Calculated properties

According to DFT (PBEsol), a single Ta adatom at a close-packed step of V(110) (remark: the adatom is metastable, as it's lower once it enters or rearranges the surface) has an energy at the lower step edge relative to the terrace of -1.293 eV.
According to DD-PBE0, an O vacancy in amorphous In-Ga-Zn oxide (In:Ga:Zn = 4:1:1) (174-atom sample no. 3) (remark: a learned potential made the glass; not checked against measurements) has a +2/0 transition level depth below the conduction band edge, from the global-minimum site of each charge state of -0.04 eV.
According to rev-vdW-DF2, a single rhenium adatom on a bare GaN(10-10) surface (remark: the same calculation in r2SCAN+rVV10 missed its lab check on barriers; the adatom is metastable, as it's lower once it enters or rearranges the surface; assumes that the spin changes freely along the path) has a hopping diffusion barrier E_hop along the lowest-barrier direction of 1.112 eV and a hopping barrier in the direction with the second-lowest diffusion barrier of 2.639 eV.
According to r2SCAN+rVV10, a single Ta atom adsorbed at an A-type, square-microfaceted step of Os(0001) (remark: this method missed its lab check on metal adatoms) has an adsorption energy at the step foot, relative to the free atom (negative = bound) of -9.577 eV.
According to RPBE//rev-vdW-DF2, (CH3)3CNH2* dissociation to CH3C(CH2)(CH3)NH2* + H* on NH/Ru(0001) with 7.9 NH species/nm² (1.02 nm² of surface per periodic cell) (remark: any barrier to entering the layer is left out) has a transition-state energy relative to the gas-phase reactant of 1.93 eV.
According to HSE06 on r2SCAN geometries, an O atom (bonded to 3 Ga at 1.86 to 1.89 Å) in amorphous Ga2O3 (defect-free, melt-quenched sample 7) (remark: such values missed their lab check; a learned potential made the glass) has a ¹⁷O quadrupole coupling constant (C_Q) of 5.47 MHz.
At the HSE06 hybrid DFT level, a single indium vacancy near the interface of fully strained In0.5Ga0.5As on (001)-oriented InP (interface 1, 8.1 Å into In0.5Ga0.5As, 4×As coordination) (remark: one site in one model; the defect moves or rebonds away from this site) shows a total spin magnetisation in charge state +1 of 0.00 μ_B and a shortest As-As distance across the vacancy in charge state +1 of 2.47 angstrom.
At the r2SCAN+rVV10 level, one Kr atom in a-TiSi2O6 (at one cell's bottleneck, in a ring of 3 Ti, 4 Si and 7 O atoms, centred 2.19 Å from the nearest atom of the undisturbed glass, closest contact Kr to O 2.66 Å, at the transition state) (remark: a learned potential made the glass) shows a Kr Bader charge of 0.03 e, a largest atomic displacement u_max (glass atoms only) of 0.58 angstrom and a strain energy E_strain of the host glass of 1.01 eV.
At the r2SCAN meta-GGA level, the As–vacancy pair (VC–AsC) in cubic diamond (carbon) (total magnetic moment 1 μB for q = 0 and 0 μB for q = -1) (remark: such energies were too low in their lab check) shows a vertical emission energy for radiative capture of an electron by the defect in charge state 0 of 3.30 eV, an optical ionization energy (vertical) for electron detrapping from charge -1 of 3.40 eV, a vertical photoluminescence energy for hole capture at charge -1 of 0.96 eV and a Franck-Condon photoionization energy for hole release from charge 0 of 1.05 eV.
At the optB88-vdW//rev-vdW-DF2 level, the reaction Cu(hfac)(cod)(g) + 3 Al(CH3)3(g) → CuAl2(s) + Al(hfac)(CH3)2(g) + cod(g) + 7/8 CH3CCH(g) + 35/8 CH4(g) (cod: 1,5-cyclooctadiene, hfac: hexafluoroacetylacetonate) (remark: this method missed its lab check, putting depositions too far uphill) shows a ΔE_elec of reaction of -2.57 eV, a free energy change of the reaction at 200 °C, 1 bar of each gas of -3.91 eV, a free energy change of the reaction at 300 °C, 1 bar of each gas of -4.19 eV and a free energy change of the reaction at 400 °C, 1 bar of each gas of -4.46 eV.
At the rev-vdW-DF2 on r2SCAN+rVV10 geometries level, the reaction Zr-O + H2S → Zr-SH + H-O of one molecule with one Zr-O bond in a-ZrO2 (one site picked for a low TS, d(Zr–O) = 2.23 Å, CN(attacked Zr) = 6 O, CN(leaving O) = 4 Zr, ∠Zr–O–Zr = 96°, 100°, 121° to the bond) (remark: barely checked against measurements; a learned potential made the glass; other bonds change too; probably about 0.2 eV too low, to judge by coupled cluster on molecules; the search is unsure in glasses with a metal; includes the molecule's move from another atom, where it may react more easily; the attacked bond doesn't fully break) shows a barrier to reaction from the molecule's energetically most favourable state beside the bond of 0.16 eV.
At the r2SCAN meta-GGA level, an arsenic dangling bond with two Ga neighbours and one Al neighbour plus an added Cl atom, near an Al2O3/GaAs(001) (As-terminated) interface (within GaAs at 1.0 Å from interface 2, formed by Al2O3 and the lower GaAs(001) surface terminated by arsenic) (remark: one site in one model; the site was built around H, so may be tight; a lower structure may be missing; the passivant also bonds to other atoms; not checked against measurements) shows a ΔE(passivation) with Cl2 molecules as the source or sink of atoms, for εF at midgap in GaAs (negative values exothermic) of -0.68 eV and a passivation reaction energy (negative if exothermic) from HCl, releasing 1/2 H2, Fermi level at mid-gap of GaAs of 0.29 eV.
At the r2SCAN+rVV10 level, Sr+Nb co-substituted Hf0.5Zr0.5O2 with the tetragonal P42/nmc structure (cation-site fractions: 6.25% Sr, 12.5% Nb) (stress-free, Hf13Zr13Nb4Sr2O64 SQS supercell, one configuration) (remark: not checked against measurements; the tetragonal cell is distorted, and is tetragonal only on average) shows a K_VRH of 154 GPa and a Hill-averaged shear modulus of 53 GPa.
According to r2SCAN on r2SCAN+rVV10 geometries, a surface Zn atom (bonded to 3 O, and to O of the adsorbate; 1.4 Å below the adsorbate-free surface's top heavy atom) beside intact adsorbed acetylacetone (enol) on (0001)-oriented wurtzite-phase ZnO, surface-hydroxylated to 5.6 bridging OH groups/nm² (coverage 0.92 × 10¹⁴ cm⁻²) (remark: the slab has an unscreened polarization field; at best metastable, as a reacted form is lower; a bond of the surface opens) has a ground-state Bader charge of Zn of 1.28 e and a Q_Bader of Zn (final state, incl. core-hole charge) of 1.87 e.
At the r2SCAN meta-GGA level, a Ga atom (bonded to 4 O; 3.93 Å from the defect) at an O vacancy holding two H (charge 0; as two H on metals; the missing O was bonded to 2 In and 2 Zn; nearest metals In at 2.0 Å, Zn at 2.0 Å, Zn at 2.2 Å, In at 2.7 Å and Ga at 3.3 Å) in a-InGaZnO4 obtained at a quenching rate of 3 K ps⁻¹ (remark: such values missed their lab check; a learned potential made the glass) shows a ⁷¹Ga quadrupolar coupling constant C_Q of -20.3 MHz and an EFG tensor asymmetry of 0.73.
According to LAK ΔSCF on r2SCAN geometries, the O atom (of those within 4 Å) whose 1s level changes most at interstitial H (charge -1) in non-crystalline Ga-Zn oxide of metal composition Ga:Zn = 1:1 (remark: not checked against measurements; a learned potential made the glass; without the cell's charged background, about 0.2 eV higher per unit of positive charge; some sites aren't minima in HSE06; some sites include a lasting rearrangement of the glass; most sites probably have a lower form) has a relative O 1s binding energy (O mean in the defect-free film set to zero), mean across the 6 sites with 1 Ga + 3 Zn coordination of -0.26 eV.
According to HSE06 hybrid DFT, a Ti–N defect pair (TiHf–NO) in hafnium zirconate (No. 7) (polar orthorhombic phase, Hf and Zr in alternate (001) planes, charge 0, spin 1/2, on the O site with 2 Hf and 1 Zr at a mean 2.11 Å, about C1 symmetry, nucleus: O with 2 Hf at 2.03 to 2.16 Å and 1 Zr at 2.16 Å, 2.69 Å from the atom with the most spin) (remark: this charge is never the stable one) has a ¹⁷O A_iso of -12.6 MHz, a uniaxial hyperfine constant b of the oxygen-17 nucleus (A∥ = a + 2b) of -6.50 MHz, a ¹⁷O quadrupolar coupling constant CQ of 1.71 MHz, an asymmetry parameter of the electric-field-gradient (EFG) tensor of 0.45, a Voronoi atomic spin population ρ of 0.037 electrons and a l = 0 projected spin population in the atom's PAW sphere of 0.002 electrons.
According to rev-vdW-DF2, CH2 on acac-precovered Mo(110) (2.3 acac/nm²) (1.75 nm² cell, acac: acetylacetonate) (remark: the layer rearranges into a lower form than its reference) has a Bader charge on the adsorbate (net) of -0.85 e, an adsorption-induced work function change of -0.12 eV and a wavenumber of the stiffest harmonic adsorbate mode of 3012 1/cm.
According to LAK on r2SCAN geometries, an O atom (bonded to 2 Ga and 1 Zn; 2.34 Å from the defect) at interstitial H (charge -1; as a hydroxyl; nearest metals Ga at 2.4 Å, Ga at 2.6 Å, Ga at 2.9 Å, Zn at 3.0 Å and Ga at 3.1 Å) in amorphous Ga-Zn oxide (Ga:Zn = 2:1) (remark: such values missed their lab check; a learned potential made the glass; metals trap two of the electrons) has a ¹⁷O quadrupole coupling constant (C_Q) of 4.61 MHz.
According to r2SCAN with HSE06 band edges, a Ru substitutional on Al (RuAl) in Al8SbAs7 (No. 216) (ordered-alloy host, Wyckoff position 16e, coordinated by 3 As and 1 Sb (mean bond length 2.49 Å)) has a highest stable charge state of 1 e and a lowest stable charge state q of -1 e.
At the r2SCAN meta-GGA level, W at the Σ9 (114)[1-10] symmetric tilt grain boundary in fcc Ir (one solute atom per 1.25 nm²) (remark: not checked against measurements; the parted cell's thin grains changed as it relaxed) shows an E_seg^FS (substitutional site in bulk Ir → as-cleaved surface site, negative = bound) of 0.44 eV.
According to optB86b-vdW, a bilayer of GaSe-type Ga2SSe (Se-Ga-Ga-S from the bottom) on SnS2 in AbC AbbA stacking (stacking listed bottom to top, anions in uppercase, layers strained to a common in-plane lattice constant) (remark: not checked against measurements) has an energy of the valence band top measured from the vacuum level above of -6.215 eV and a conduction band minimum relative to the top vacuum level of -5.553 eV.
At the HISS level, interstitial H near the interface of amorphous Al2O3 on amorphous SiO2 (4.7 Å into the amorphous SiO2 from interface 1, bonded to 1 O at charge +1, bonded to 1 Si at charge -1, Fermi level at the VBM of amorphous Al2O3, against H2 molecules) (remark: one site in one model; includes a wider rearrangement of the stack; not checked against measurements) shows a defect formation energy in charge state +1 of -3.70 eV.
According to PW6B95-D3(BJ)//ωB97X-D3(BJ), TaI5 + (CH3)3CNH2 → Ta((CH3)3CNH)I4 + HI (protonolysis, gas phase) (remark: the same calculation in ωB97M-V missed its lab check on activation energies) has an activation enthalpy at 298 K relative to the separated reactants on the singlet surface of 33.3 kJ/mol.
According to HSE06 on r2SCAN geometries, an O atom (bonded to 1 In and 3 Zn; 2.75 Å from the defect) at an O vacancy holding one H (charge +1; as H on metal; the missing O was bonded to 1 In and 3 Zn; nearest metals Zn at 1.8 Å, Zn at 1.8 Å, Zn at 2.0 Å, In at 2.4 Å and Ga at 3.6 Å) in amorphous In-Ga-Zn-O (In:Ga:Zn = 1:1:4) (remark: such values missed their lab check; a learned potential made the glass) has a ¹⁷O quadrupole coupling constant (C_Q) of 4.13 MHz.
According to ωB97M-V/SMD//B3LYP-D4, the first transition state in the aqueous oxidation of the Si-Ge bond of SiH2(GeH3)-GeH3 (a cluster model of SiGe) by H2O2 (6 further explicit waters, etchant at 1 mol/L, multistep oxidation; at this point: Si-O forms and H transfer) has a WBI(Si–Ge_leaving) of 0.95, an IAO partial charge of the central Si of 0.50 e, a charge of the departing Ge atom in the intrinsic atomic orbital basis of 0.18 e and a Si-O WBO (bond being formed) of 0.28.
According to a collision-limit estimate on PBE0-D3(BJ), the gas-phase reaction [Mg(OMe)2]2 → 2 Mg(OMe)2 (remark: not checked against measurements) has a maximum possible log10 k∞ at 200 °C, k∞ in s⁻¹ of -13.4, a maximum possible log10 k∞ at 300 °C, k∞ in s⁻¹ of -8.1 and a maximum possible log10 k∞ at 400 °C, k∞ in s⁻¹ of -4.3.
According to RPBE//rev-vdW-DF2, Si3H8 adsorbed on Si-terminated tetragonal MoSi2(112) precovered with 3.6 (Cp) per nm² (1.65 nm² of surface per periodic cell) (remark: the same calculation in rev-vdW-DF2 missed its lab check on clean surfaces; the search may have missed a lower arrangement of the layer) has an adsorption energy ΔE_ads (exothermic negative) of 0.36 eV.
At the ωB97M-V/SMD//B3LYP-D4 level, the second transition state in the aqueous oxidation of the Si-Si bond of SiH(OSiH3)2-SiH3 (a cluster model of silicon's native oxide) by H2O2 with F⁻ (3 further explicit waters, etchant at 1 mol/L, its parts already together, multistep oxidation; at this point: Si-O forms, Si-Si breaks and O-O breaks) shows a Si-Si Wiberg bond order (bond to the leaving group) of 0.66, an IAO partial charge of the central Si of 1.34 e and a charge of the departing Si atom in the intrinsic atomic orbital basis of 0.32 e.
At the DD-r2SCAN level, a N–F defect pair (NO–FO) in zircon-type ZrSiO4 (lowest formation energy configuration for each q) (remark: the supercell may bias an open shell's anisotropy; not checked against measurements) shows a minimum principal component of the elastic dipole tensor, charge state +1, Fermi level at the valence band maximum (positive for expansion) of -0.2 eV, a middle principal elastic dipole moment at charge +1, Fermi level at VBM (sign convention: positive expands the crystal) of 6.0 eV and a highest principal component of the elastic dipole tensor, P_max (charge state +1, Fermi level at the valence band maximum, positive for expansion of the host) of 11.4 eV.
According to r2SCAN+rVV10, (0001)-oriented wurtzite AlN between shorted (001)-oriented palladium electrodes (8 cation planes thick, fcc Pd strained to fit the film, abrupt single-domain model, at the interface that the polarization points away from) (remark: not checked against measurements) has a d(outermost film cations–first electrode plane) of 2.52 angstrom, a buckling of the interfacial electrode plane of 0.08 angstrom, a Bader charge summed over the near half of the electrode, per interface area of 1.64 e/nm², a mean Bader charge on the outermost nitrogen atoms of the film of -1.99 e and a furthest extent of the film's nitrogen beyond its last cation layer towards the electrode of 0.59 angstrom.
According to r2SCAN-D4//ωB97X-D3(BJ), gas-phase GeH4 activation by RhCl3 through oxidative addition to yield RhH(GeH3)Cl3 (remark: the same calculation in ωB97M-V missed its lab check on activation energies; a ground state's spin is unsure; part of the path wasn't followed, so the barrier may be higher) has a singlet TS enthalpy at 298 K with respect to the isolated reactants of -50.8 kJ/mol.